Calculated properties

According to DFT-r2SCAN, La2Sr2O5 (Cmcm) has a density of 5.62 g/cm³, an energy above competing phases of 57 meV/atom and a cohesive energy of 6.16 eV/atom. According to r2SCAN+rVV10, Bi4Rh7S4 (C2/m) has a density of 9.82 g/cm³, an energy above competing phases of 17 meV/atom, a cohesive energy of 4.62 eV/atom and a states at Fermi level of 0.50 per eV per atom. At the QSGW with the vertex level, BaGe2O5 (Cmce) shows a band gap by QSGW with the vertex of 5.87 eV and a least direct gap by QSGW with the vertex of 5.87 eV. According to DFT-r2SCAN, NiYSi (Pnma) has a net moment of 0.00 μB per atom. According to DFT-r2SCAN, CdPo (F-43m) has a net moment of 0.00 μB per atom. At the DFT-PBEsol level, HfRhSi (Pnma) shows a volume of 15.4 Å³ per atom. According to r2SCAN+rVV10, Dy2CN3Cl (Cmmm) has a volume of 15.3 Å³ per atom. At the r2SCANh level, GaIn7La24O48 (Cm) shows an energy of formation of -3.25 eV per atom. At the RPBE level, the (310) surface of Ni5B2 (C2/c) (no spin) shows a work function of 4.88 eV. According to DFT-r2SCAN, Ru3Sc3SiP2 (P-62m) has a bulk modulus of 182 GPa. According to r2SCAN+rVV10, Ag2WSe4 (I-42m) has a volume of 26.6 Å³ per atom. At the the study of doping limits (r2SCAN+rVV10, against HSE06's band edges) level, ScSbSe3 (R3m) shows a n-type doping limit below the conduction-band bottom of 0.88 eV and a p-type doping limit above the valence-band top of -0.52 eV. At the DFT-r2SCAN level, Zn2Hg3Cu10Ge5S20 (C2) shows a volume of 19.3 Å³ per atom. According to DFT-HSE06, PN9S (P21/c) has a calculated least direct gap of 4.42 eV. According to DFT-r2SCAN, a neutral Co vacancy in CoPt8 (I4/mmm) (Co-rich) has a defect formation energy of 1.26 eV. At the the study of doping limits (r2SCAN, against HSE06's band edges) level, cubic InN shows a n-type doping limit below the conduction-band bottom of -2.44 eV and a p-type doping limit above the valence-band top of 0.10 eV.